Simulation summary

* Ta5GaB2 in Fmmm, neutral V(Ga) defect, supercell of 32 atoms: r²SCAN mean outward shift of the defect site's first shell of neighbours -0.035 Å, largest shift of a host atom 0.083 Å
* PbSn4Se5 in C2/m, neutral V(Se) defect (next to 1 Pb and 5 Sn), 30 atoms per supercell, pure elements as reference: PBEsol formation energy 2.11 eV